Calculated properties

Task: estimate the r2SCAN+rVV10 result for the (10-10) surface of rhombohedral NbTiC2 [R-3m] (3.6 Å film).
Answer: density of states N(E) averaged over approximately EF ± 0.2 eV 0.353 states/eV per atom

Q: What does DFT (PBEsol) give for trigonal Ge3C [P3m1]?
A: The density of states N(E) averaged over approximately EF ± 0.4 eV is 0.209 states/eV per atom.